compound  symmetry  case  theory  remark  result
zircon-type hafnium silicate  -  titanium substituting for hafnium ($\mathrm{Ti_{Hf}}$), charge -2, spin 1, about Cs symmetry, nucleus: Si with 4 O at 1.60 to 1.64 Å, 3.66 Å from the atom with the most spin, mean of 2 alike  HSE06  -  Voronoi spin population of the atom 0.004 electrons; N$_p$↑ − N$_p$↓ in the atom's PAW sphere 0.001 electrons; d-projected spin magnetization within the atom's PAW sphere 0.001 electrons
HfO2  Pca21  Ta on Hf's site next to interstitial H, charge -3, spin 1/2, about C1 symmetry, nucleus: Hf with 8 O at 2.03 to 2.61 Å, 3.65 Å from the atom with the most spin  HSE06  the electron may be partly the host's own  Voronoi spin population of the atom 0.005 electrons; d-projected spin magnetization within the atom's PAW sphere 0.004 electrons
zinc-blende GaAs  F-43m  Ga on As's site next to S on As's site, charge +1, spin 1, about Cs symmetry, nucleus: Ga with 4 Ga at 2.39 to 2.52 Å, part of the defect and with the most spin  DD-PBE0 on HSE06 geometries  the ground state is unsure  Voronoi spin population of the atom 0.431 electrons
β-Si3N4  P63/m  Ir on Si's site, charge -2, spin 1/2, about C1 symmetry, nucleus: Si with 4 N at 1.63 to 1.75 Å, 3.16 Å from the atom with the most spin  PBEsol on HSE06 geometries  the ground state is unsure  Voronoi spin population of the atom 0.008 electrons
germanium (Ge)  -  bismuth–sulfur defect pair ($\mathrm{Bi_{Ge}}$–$\mathrm{S_{Ge}}$), at the measured lattice, charge 0, spin 1/2, about Cs symmetry, nucleus: Ge with 4 Ge at 2.44 to 2.45 Å, 2.44 Å from the atom with the most spin, mean of 2 alike  r2SCAN on HSE06 geometries  this charge is never the stable one; sensitive to the k-mesh  Voronoi spin population of the atom 0.059 electrons
α-aluminum oxide  R-3c, #167  zirconium–zirconium defect pair ($\mathrm{Zr_{Al}}$–$\mathrm{Zr_{Al}}$), charge +1, spin 1/2, about D3 symmetry, nucleus: Zr with 6 O at 2.02 to 2.16 Å, part of the defect and with the most spin, mean of 2 alike  HSE06  -  Voronoi spin population of the atom 0.350 electrons; s-orbital spin population in the atom's PAW sphere 0.029 electrons; N$_p$↑ − N$_p$↓ in the atom's PAW sphere -0.002 electrons; d-projected spin magnetization within the atom's PAW sphere 0.267 electrons; f-orbital spin population in the atom's PAW sphere 0.002 electrons
bixbyite indium(III) oxide  Ia-3, #206  selenium substituting for oxygen ($\mathrm{Se_{O}}$), charge +1, spin 1/2, about C1 symmetry, nucleus: In with 5 O at 2.09 to 2.24 Å and 1 Se at 2.90 Å, 2.9 Å from the atom with the most spin  HSE06  this charge is never the stable one  Voronoi spin population of the atom 0.033 electrons; s-orbital spin population in the atom's PAW sphere 0.002 electrons; N$_p$↑ − N$_p$↓ in the atom's PAW sphere 0.006 electrons; d-projected spin magnetization within the atom's PAW sphere 0.007 electrons
HZO (HfZrO$_4$)  Pc, #7  tantalum–hydrogen defect pair ($\mathrm{Ta_{Hf}}$–$\mathrm{H_{i}}$), polar orthorhombic phase, Hf and Zr in alternate (001) planes, charge +1, spin 1/2, about C1 symmetry, nucleus: Hf with 7 O at 2.08 to 2.21 Å and 1 H at 2.44 Å, 3.85 Å from the atom with the most spin  PBEsol on HSE06 geometries  this charge is never the stable one  Voronoi spin population of the atom 0.007 electrons
zinc-blende SiGe  F-43m, #216  selenium substituting for silicon ($\mathrm{Se_{Si}}$), an ordered alloy, charge +1, spin 1/2, about Td symmetry, nucleus: Ge with 4 Si at 2.40 Å, 3.93 Å from the atom with the most spin, mean of 12 alike  PBEsol on HSE06 geometries  -  Voronoi spin population of the atom 0.003 electrons
silicon (Si)  -  gold–gallium defect pair ($\mathrm{Au_{Si}}$–$\mathrm{Ga_{Si}}$), charge 0, spin 1, about C3v symmetry, nucleus: Si with 3 Si at 2.34 to 2.37 Å and 1 Ga at 2.39 Å, 4.01 Å from the atom with the most spin, mean of 3 alike  DD-PBE0 on HSE06 geometries  the ground state is unsure  Voronoi spin population of the atom 0.028 electrons
monoclinic ZrO2  P21/c  Tc on Zr's site, charge -1, spin 1, about C1 symmetry, nucleus: Zr with 7 O at 2.05 to 2.27 Å, 3.18 Å from the atom with the most spin  DD-PBE0 on HSE06 geometries  -  Voronoi spin population of the atom 0.002 electrons
3C-silicon carbide  -  phosphorus–hydrogen defect pair ($\mathrm{P_{Si}}$–$\mathrm{H_{i}}$), 3C polytype, charge +1, spin 1/2, about C3v symmetry, nucleus: C with 1 P at 1.77 Å and 3 Si at 1.92 Å, 1.77 Å from the atom with the most spin, mean of 3 alike  r2SCAN on HSE06 geometries  this charge is never the stable one  Voronoi spin population of the atom 0.039 electrons
disilicon dinitride oxide (Si$_2$N$_2$O)  Cmc2$_1$, #36  carbon–nitrogen defect pair ($\mathrm{C_{N}}$–$\mathrm{N_{O}}$), charge -1, spin 1/2, about C1 symmetry, nucleus: Si with 4 N at 1.62 to 1.77 Å, 4.38 Å from the atom with the most spin  DD-PBE0 on HSE06 geometries  -  Voronoi spin population of the atom 0.008 electrons
zinc-blende GaP  F-43m  Te on P's site next to a vacancy of Ga, charge +1, spin 3/2, about C3v symmetry, nucleus: P with 4 Ga at 2.35 to 2.38 Å, 6.68 Å from the atom with the most spin, mean of 3 alike  HSE06  the ground state is unsure  Voronoi spin population of the atom 0.012 electrons; s-orbital spin population in the atom's PAW sphere 0.001 electrons; N$_p$↑ − N$_p$↓ in the atom's PAW sphere 0.007 electrons
C-type yttria  -  fluorine–zirconium defect pair ($\mathrm{F_{O}}$–$\mathrm{Zr_{Y}}$), charge -1, spin 1/2, on the Y site with 6 O at a mean 2.28 Å, about C1 symmetry, nucleus: Zr with 5 O at 2.07 to 2.44 Å, part of the defect, 3.94 Å from the atom with the most spin  r2SCAN on HSE06 geometries  -  Voronoi spin population of the atom 0.005 electrons
zinc-blende InP  F-43m  Pt on In's site, charge +1, spin 1, about Cs symmetry, nucleus: In with 4 P at 2.55 to 2.60 Å, 4.15 Å from the atom with the most spin, mean of 2 alike  r2SCAN on HSE06 geometries  the ground state is unsure  Voronoi spin population of the atom 0.019 electrons